* hexagonal SrNiO3 (P63mc): r2SCAN+U (remark: without LO-TO splitting) ω_max(Γ) 678 cm-1
* MnNbO3F (P21/m): r2SCAN+U (remark: without LO-TO splitting) ω_max(Γ) 918 cm-1
* trigonal AsTeCl (P3m1): r2SCAN+rVV10 (remark: without LO-TO splitting) ω_max(Γ) 246 cm-1
* CuCo4GaSe8 (F-43m): r2SCAN (remark: without LO-TO splitting) ω_max(Γ) 306 cm-1
* hexagonal Al7C3N3 (P63mc): r2SCAN (remark: without LO-TO splitting) ω_max(Γ) 862 cm-1
* CdZnSe2 (P-4m2): r2SCAN+rVV10 (remark: without LO-TO splitting) ω_max(Γ) 203 cm-1
* Mo3Al8 (C2/m): r2SCAN (remark: without LO-TO splitting) ω_max(Γ) 420 cm-1
* monoclinic CdSe2O5 (C2/c): r2SCAN (remark: has imaginary modes; without LO-TO splitting) ω_max(Γ) 874 cm-1